crystal & space group & case & theory & remark & result \\
\hline
near-interface Si vacancy in SiO$_{2}$/Si$_{0.75}$Ge$_{0.25}$(001) with the Si$_{0.75}$Ge$_{0.25}$ strained to match Si & - & 2.0 Å inside the Si$_{0.75}$Ge$_{0.25}$ layer from interface no. 2, 4-fold Si coordination & HSE06 & one site in one model; the defect moves or rebonds away from this site; includes a wider rearrangement of the stack; not converged with the cell's size; this method missed its lab check & effective correlation energy U (charge -1) -0.14 eV \\
bare Ru(0001) vs. monoclinic ZrO$_{2}$(-111) hydroxylated to 4.5 nm⁻² bridging OH & - & initial uptake of bis(ethylcyclopentadienyl)ruthenium after the inhibitor butylphosphonic acid (100 Pa; a layer with a one-molecule gap in each cell wherever it stays), under 10 Pa of precursor & transition-state theory on r2SCAN+rVV10 (no better than guessing on published processes) & this method missed its lab check on sticking probabilities; first steps on ideal surfaces, not a film's selectivity; this approach missed its lab check on selectivity; uptake on Ru(0001) is rough; uptake on ZrO2 is rough & log10 of the uptake rate on Ru(0001) over that on ZrO2 (150 °C) 10.5; log10 of the uptake rate on Ru(0001) over that on ZrO2 (250 °C) 8.5 \\
initially bare Al(110), after adsorbing 4.4 H per nm² & - & reaction 1/2 H2(g) → H(surface), 0.90 nm² cell & RPBE//r2SCAN+rVV10 & r2SCAN+rVV10 missed its lab check; a rebuilt layer, which a real surface needn't reach & mean reaction energy (from zero up to this coverage) 0.11 eV; mean reaction energy (from 2.2 per nm² up to this coverage) 0.08 eV \\
Ag & Fm-3m & coherent twin boundary on (111), 2% in-plane biaxial tension (strain) & PBEsol on r2SCAN geometries & not checked against measurements & fault energy 16.0 mJ/m² \\
non-crystalline Si$_{3}$N$_{4}$ with 4.3 surface NH$_{2}$ and 4.3 surface NH per square nanometer & - & MoO2Cl2 adsorbed on a full inhibitor layer of HCOOH (bound by HCOOH + NH2* → CHO2* + NH3; 4.3 per nm²), less one molecule per cell,, in-plane cell area 1.16 nm² & transition-state theory on HSE06-D3(BJ)//r2SCAN+rVV10 & not checked against measurements; one patch of a glass that a learned potential made; the slab has a lower form; with estimated vibrations & Arrhenius activation energy of molecular desorption (400 °C) 1.25 eV; log10 of the rate constant of molecular desorption in s⁻¹ (250 °C) 4.8; log10 of the rate constant of molecular desorption in s⁻¹ (400 °C) 7.5; log10 of the rate constant of molecular desorption in s⁻¹ (550 °C) 9.2 \\
Mo(110) + 7.2 N/nm² (adsorbed on the bare surface) & - & 0.84 nm² slab cell & r2SCAN+rVV10 & - & mean Bader charge before the modification (surface Mo bonded to 2 N of the added atoms) -0.07 e; mean Bader charge after the modification (surface Mo bonded to 2 N of the added atoms) 0.75 e; mean length of the intact back bonds to Mo before the modification (surface Mo bonded to 2 N of the added atoms) 2.695 Å; mean length of the intact back bonds to Mo after the modification (surface Mo bonded to 2 N of the added atoms) 2.769 Å \\
bare (0001) surface of α-Al$_{2}$O$_{3}$ & - & C atom (in C2H6N; bonded to 3 H and N; one of 2 alike) of reacted SiMe2(NMe2)2 (split into C4H12NSi (on Al and O) and C2H6N (on Al)), adsorbed at an areal density of 0.73/nm² & PBEsol ΔSCF on r2SCAN+rVV10 geometries & not checked against measurements; other products may be lower & core-level C 1s binding-energy shift (relative to C bonded to 3 H and N in gaseous SiMe2(NMe2)2) -1.10 eV \\
Mg3Pd & P63/mmc & r2SCAN structure & HSE06 & - & product ρλ of resistivity and mean free path (constant mean free path, along a) 9.93 ×10⁻¹⁶ Ω m²; product ρλ of resistivity and mean free path (constant mean free path, along c) 8.83 ×10⁻¹⁶ Ω m²; product ρλ of resistivity and mean free path (constant mean free path, from the conductivity's mean over directions) 9.53 ×10⁻¹⁶ Ω m² \\
aqueous SiF$_{3}$-F + NH$_{3}$ reaction (Si-F cleavage) & - & 3 additional explicit H₂O, etchant at 1 mol L⁻¹, associative reaction path & LC-ωPBE-D3(BJ)/SMD//B3LYP-D4 & this method missed its lab check & Gibbs energy barrier at 25 °C (largest rise from the reactants or any minimum reached first) 76.3 kJ/mol; log10 of the Eyring rate per bond in s⁻¹ (25 °C, 1 mol/L of etchant) -0.6 \\
N on O's site in a stack of amorphous HfO2 and amorphous SiO2 between TiN(001) electrodes with 1.7 more O per nm² & - & 2.1 Å from the outer electrode plane, interface 2 (a-SiO$_{2}$), nearest neighbours 1 Si + 1 Ti, 8.6×10¹³ per cm² & r2SCAN & one site in one model; not checked against measurements & formation energy at the electrode's Fermi level (against N2 molecules and O2 molecules) 3.81 eV \\
amorphous InGaZnO4 & - & In atom (bonded to 6 O; 3.96 Å from the defect) at an O vacancy holding two H (charge +2; as one H on metal and a hydroxyl; the missing O was bonded to 1 In, 1 Ga and 1 Zn; nearest metals Zn at 1.9 Å, Ga at 2.0 Å, In at 2.5 Å, Ga at 2.7 Å and Ga at 3.1 Å) & r2SCAN & not checked against measurements; a learned potential made the glass; without the cell's charged background, about 0.2 eV higher per unit of positive charge; with the core hole its sign may differ & initial-state In 1s binding-energy shift (relative to its element's mean in the defect-free film) -0.03 eV; initial-state In 1s binding-energy shift (relative to the same atom without the defect) 0.07 eV \\
S_1 on clean TiN(100) & - & - & RPBE & not checked against measurements; the program warned about an electronic state & adsorption energy from the free atom (negative if bound) -3.688 eV \\
amorphous In-Ga-Zn oxide (In:Ga:Zn = 5:1:3) & - & In atom (bonded to 6 O; 3.71 Å from the defect) at an O vacancy holding one H (charge +1; as H on metal; the missing O was bonded to 3 In and 1 Zn; nearest metals In at 2.0 Å, In at 2.2 Å, Zn at 2.2 Å, In at 2.7 Å and In at 3.5 Å) & LAK on r2SCAN geometries & such values missed their lab check, which had only other elements; a learned potential made the glass & quadrupole coupling C_Q of ¹¹⁵In 148 MHz \\
gaseous WCl4(OH) & - & name: tetrachloro(hydroxo)tungsten & ωB97X-D3(BJ) & - & highest Hirshfeld spin population on one Cl atom 0.08; Hirshfeld spin population on the hydroxo ligand -0.01 \\
two-atom system of uncharged Ne and Ru in free space & - & lowest state identified, spin-unrestricted SCF & scalar-relativistic LDA & unlike r2SCAN's & net number of unpaired spins (0.3 Å apart) 0.00; net number of unpaired spins (0.35 Å apart) 0.00; net number of unpaired spins (1.8 Å apart) 2 \\
EtCOOH adsorbed on Si(100)-(2×1), with one Cl on each dimer atom & - & coverage 0.85 per nm², intact & r2SCAN+rVV10 & at best metastable, as a reacted form is lower in r2SCAN+rVV10 & net Bader charge on the adsorbate 0.00 e; vacuum level shift on adsorption -0.02 eV \\